DFT results

We ran r2SCAN meta-GGA on Mn2CoNi2PtAl2 (P-4m2, tetragonal) and found that its volume dependence of the magnetic moment, ∂ln m/∂ln V is 0.48 and its B is 174 GPa.
We ran r2SCAN+U+rVV10 on the nickel manganese oxide NiMn3O8 (R-3m, rhombohedral) and found that its ⟨q_Bader⟩(Ni) is 1.54 e, its ⟨q_Bader⟩(Mn) is 1.99 e and its ⟨q_Bader⟩(O) is -0.94 e.